Simulation summary

Mn4HgGaC2 (P-6m2) was studied in PBEsol, where its density of states within about 0.2 eV of the Fermi level equals 0.533 states/eV per atom, its spin polarisation near the Fermi level equals -19.10 % and its largest spin moment on one atom equals 2.170 μB.

Within PBEsol, orthorhombic ordered Ge0.5Si0.5O2 (Fdd2, no. 43) (uniaxially strained by -1.5% along [001]) is found to have a volume of 15.1 Å³/atom.

Within PBEsol, trigonal NiAuAgSn2 (P3m1, no. 156) is found to have a theoretical band gap of 0.00 eV.

Within PBEsol, monoclinic C3Si7 (Cm, no. 8) is found to have a formation energy of 0.14 eV/atom.

Within HSE06, cubic lanthanum iron oxide (Pm-3m, no. 221) is found to have a net magnetic moment of 1.00 μB/atom. Experimentally, LaFeO3 (orthorhombic perovskite, Pnma) has a saturation moment per atom of 0.0088 μB (single crystal, in a saturating field, weak ferromagnetic moment of canted antiferromagnet).

HfZr2Pt4Bi4 (Aem2) was studied in MACE-MPA-0+D3(BJ) (machine-learned potential), where its shear modulus (Hill average) equals 38.15 GPa, its Young's modulus (Hill average) equals 102.6 GPa, its highest zone-centre vibration of the computed cell equals 191.4 cm⁻¹, its energy relative to the I-42m order equals 7.971 meV/atom, its Poisson's ratio (Hill average) equals 0.345 and its longitudinal speed of sound in a polycrystal equals 3.631 km/s.

Within PET-OMat-S (machine-learned potential), V3C (Cmcm) is found to have a volume of 10.9 Å³/atom.

Within HSE06, monoclinic CuWS4 (P2/c, no. 13) (at 4 GPa) is found to have a volume of 17.6 Å³/atom.